compound  symmetry  system  method  remark  thermal resistivity increment ΔW (300 K) [m K/kW]
β-Si₃N₄  No. 176  P substituting for N, 6h N site, neutral, P relaxed off the site, 1e20 defects/cm³, averaged over directions  PBEsol (partly with r²SCAN force constants) + T-matrix and Boltzmann transport  the same calculation in r2SCAN missed its lab check; may not be converged in the phonon mesh; this method makes the pure crystal's conductivity far too high  5.7